First-principles data

## PdPtSi2 [P21/m]
r2SCAN results
V/N: 14.9 Å³ per atom

## Pd1 Y4 Zn1 [F-43m, no. 216]
r2SCAN results
modulus of rigidity: 26 GPa
elastic modulus: 69 GPa

## Cd1 Cl1 S2 Sb1 [Pnma, no. 62]
HSE06 results
computed band gap: 2.45 eV

## Sc4BSe3 [Cmmm]
r2SCAN results
computed band gap: 0.00 eV

## Ag1 Cd1 Ga1 Te3 [Cc, no. 9]
HSE06 results
computed band gap: 1.11 eV

## ScGaO3 [P63cm]
r2SCAN results
lattice contribution to the thermal conductivity along a at room temperature (Boltzmann transport, r2SCAN functional): 12.78 W/(m·K)
κph(300 K) parallel to b from the Peierls–Boltzmann equation at the r²SCAN level: 12.78 W/(m·K)
lattice thermal conductivity κL in the c direction at room temperature from the phonon BTE with the r2SCAN functional: 13.27 W/(m·K)
phonon MFP at 50% of cumulative κL at room temperature from the Boltzmann transport equation with r2SCAN: 58.1 nm
average lattice thermal conductivity κL at room temperature without isotope scattering (Boltzmann transport equation, r2SCAN): 13.21 W/(m·K)
Γ_4ph/Γ_total of heat-carrying phonons at room temperature (r2SCAN, BTE): 3.6 %

## As3 Cu1 Ge2 [Cc, no. 9]
PBEsol results
B0: 72 GPa

## PbCd2O4 [Imma]
HSE06 results
aa component of the lattice thermal conductivity tensor at room temperature (phonon Boltzmann equation, DFT-HSE06): 8.51 W/(m·K)
lattice thermal conductivity κb at room temperature from HSE06 BTE calculations: 10.67 W/(m·K)
κL,c (300 K, BTE, HSE06): 9.10 W/(m·K)
Λ50 at room temperature (phonon BTE, HSE06): 117.3 nm
isotropic average of κl at room temperature in the absence of isotopic disorder (HSE06 Boltzmann transport calculation): 9.51 W/(m·K)
proportion of heat-carrying phonon scattering due to 4-phonon interactions at room temperature (Peierls-Boltzmann equation, HSE06 hybrid functional): 7.0 %

## Ca1 S2 Se2 Y2 [Pnma, no. 62], temperature: 300
Boltzmann equation in r²SCAN+rVV10 results
average lattice thermal conductivity at room temperature (r2SCAN+rVV10): 2.71 W/(m·K)
κ_lat along the lowest-conductivity axis (T = 300 K, BTE, r²SCAN): 1.56 W/(m·K)
κph anisotropy ratio (max/min, 300 K, r2SCAN-BTE): 2.72
mean phonon Γ/ω at room temperature (r2SCAN BTE): 1.52 %
relative coherence contribution to the lattice thermal conductivity at room temperature (BTE, r2SCAN): 9.82 %

## F5 O1 V2 [P1, no. 1]
r2SCAN results
ΔEf: -3.16 eV/atom

## Cd4 Na3 [Immm, no. 71], (112) face
r²SCAN+rVV10 results
specific surface energy: 0.34 J m⁻²

## Ca1 F1 Mn1 P1 [P4/nmm, no. 129]
r2SCAN results
B0: 68 GPa